Simulation summary

Formula, Space group, System, Theory, Remark, ω_max(Γ) [cm^-1]
rhombohedral CLiNO, R3m, -, r²SCAN, without LO-TO splitting, 2290
rhombohedral As2Bi3Ga7Sb2, R3m, -, PET-MAD-S 1.6 (machine-learned potential), without LO-TO splitting, 251
indium monotelluride, -, "ultrathin sheet, on the lattice of InSe", GGA-PBEsol, without LO-TO splitting, 223
tetragonal ordered Ge0.9Sn0.1, I-4, -, PET-OMAD-S (machine-learned potential), without LO-TO splitting, 275
hexagonal Ge2Pt3SiZr3, P-62m, -, MACE-MPA-0 (machine-learned potential), without LO-TO splitting, 272
tetragonal FePd6Sb, P4/mmm, -, PET-OMat-S (machine-learned potential), without LO-TO splitting, 202
monoclinic C4HfTaV2, C2/m, -, PET-MAD-S 1.6 (machine-learned potential), without LO-TO splitting, 730
ScPtAuAl, F-43m, -, HSE, without LO-TO splitting, 261
RbYIn2I6, R3, -, SevenNet-l3i5 (machine-learned potential), doubtful: it relaxed to a cell whose proportions differ from the given one's by over 8%; without LO-TO splitting, 137
Tl2NbO3F, I4mm, -, GGA-PBEsol, without LO-TO splitting, 763
tetragonal FeIn3Ir4, P4/mmm, -, HSE, without LO-TO splitting, 227
Pt3HgIn2, P4/mmm, -, PET-MAD-S 1.6 (machine-learned potential), without LO-TO splitting, 159
tetragonal AgPS2, P4mm, -, MACE-MPA-0 (machine-learned potential), without LO-TO splitting, 463
trigonal HgMnTe2, P3m1, -, GGA-PBEsol, not the ground state; without LO-TO splitting, 186
Cu4AgAl, C2/m, -, PET-OMAD-S (machine-learned potential), without LO-TO splitting, 289
monoclinic C18H10S2, P2_1/c, -, PET-OMAD-S+D3(BJ) (machine-learned potential), without LO-TO splitting, 3101
orthorhombic Pd2YZn, Pmma, -, SevenNet-0 (machine-learned potential), without LO-TO splitting, 225
monoclinic AgCoRu6, P2/m, -, SevenNet-l3i5 (machine-learned potential), without LO-TO splitting, 251
Cs3Na2Cl3IBr, I-4m2, -, PET-MAD-S 1.6 (machine-learned potential), without LO-TO splitting, 265
rhombohedral BaCoLa2, R-3m, -, HSE, without LO-TO splitting, 146
cubic AuFe4Ta, F-43m, -, HSE, doubtful; without LO-TO splitting, 417
tetragonal Ir2NiSn, P4/mmm, -, GGA-PBEsol, without LO-TO splitting, 224
tetragonal Au2IrPd4Pt, I4/mmm, -, PET-OMat-S (machine-learned potential), without LO-TO splitting, 190
cubic AsCoPd, F-43m, -, PET-OMat-S (machine-learned potential), without LO-TO splitting, 222